rev-vdW-DF2 predicts that the reaction Rh(C2H4)2(Cp)* → Rh(C2H4)(Cp)* + C2H4* on Rh(111) precovered with 10.2 O per nm² (periodic surface cell of 1.57 square nanometres) has a TS Rh···C distance (bond cleavage) of 2.67 Å, a TS imaginary mode frequency with a frozen slab (absolute value) of 60 cm⁻¹, a Q_ads^TS (Bader, net) of 1.09 e and a ΔZPE‡ (forward) of -0.06 eV.